Calculations on a Ga atom (bonded to 4 O; to 5 O without the defect; 2.52 Å from the defect) at interstitial H (charge -1; as a hydroxyl; nearest metals Ga at 2.5 Å, Ga at 2.5 Å, Ga at 2.5 Å, Ga at 2.6 Å and In at 2.8 Å) in amorphous In-Ga oxide (In:Ga = 1:2) with DFT (r2SCAN) (remark: not checked against measurements; a learned potential made the glass; metals trap two of the electrons, and in HSE06 such forms are almost never as stable as charge +1; includes a lasting rearrangement of the glass; without the cell's charged background, about 0.2 eV higher per unit of positive charge; with the core hole its sign may differ) yield a Ga 1s binding energy shift in the initial-state approximation, relative to the Ga mean in the pristine film of 0.80 eV and a ΔE<sub>B</sub>(Ga 1s, initial state) with respect to the same site in the defect-free cell of 0.46 eV.